Simulation summary

Formula	Symmetry	Functional	Average volume per atom [Å³ per atom]
ZnI2Cl	C2	r²SCANh	38
sodium scandium selenide (Na7ScSe2)	R-3m, no. 166	r²SCAN	33
BaRe2O6	Pbam	r²SCAN	13
intermetallic LaZn10Al2	Fmmm, no. 69	r²SCAN	16
LiPd4O5	P42/mmc	r²SCAN	12
yttrium tungsten oxide (Y2W3O12)	Pba2, no. 32	r²SCAN	17
gadolinium platinum phosphide (Gd3PtP3)	P63/mmc, no. 194	r²SCAN	22
Cd2PI	I-42d, no. 122	r²SCAN	32
rubidium barium tin telluride (Rb2BaSnTe4)	P212121, no. 19	r²SCAN+rVV10	41
intermetallic YMg9	R-3m, no. 166	r²SCAN	24
Ag2Zn2ThSiO12As2	C2/c, no. 15	r²SCAN	13
Sc3O4	Fd-3m	PBEsol	12